Calculated properties

FeCoSi [P-3m1] | DFT-PBEsol | net moment 0.92 μB/atom
Fe2PdNi [I4/mmm], (100) slab, film thickness 9.0 Å | DFT-r2SCAN | net moment 1.80 μB/atom
CsRb3Ir2Cl2Br10 [Pmm2] | DFT (LDA) (remark: doubtful: the smearing may have much effect on the result) | net moment 0.00 μB/atom
FeCoNi4 [Pmm2], (110) slab, film thickness 6.0 Å | HISS | net moment 1.44 μB/atom